Calculated properties

We ran HSE06 hybrid DFT on ScZn2LiS4 (space group Pmn21, orthorhombic) and found that its calculated VBM–CBM gap is 3.76 eV.
We ran r2SCAN+rVV10 on SnNb2O7 (space group Cmmm) and found that its calculated VBM–CBM gap is 2.27 eV.